- Au2CuAlTe4 [Aem2, No. 39], at 0.5 GPa: DFT-LDA density of states N(E) averaged over approximately EF ± 0.4 eV 0.523 states/eV per atom